Simulation summary

Q: What does PBE give for Nb3Al5 (space group Pmmm)?
A: The density of states within about 0.4 eV of the Fermi level is 0.517 states/eV per atom.

Q: What does r2SCAN give for ordered Hf0.5Ti0.5Si2 (space group No. 12)?
A: The density of states within about 0.4 eV of the Fermi level is 0.246 states/eV per atom.

Q: What does PBEsol give for TaBaO3 (space group No. 221)?
A: The density of states within about 0.4 eV of the Fermi level is 0.225 states/eV per atom and the highest zone-centre vibration of the computed cell is 731.9 cm⁻¹.

Q: What does r2SCAN give for In at the Si position (site 1 of 2) in hR6-CaSi2 (site fraction 1/16)?
A: The density of states within about 0.4 eV of the Fermi level is 0.130 states/eV per atom.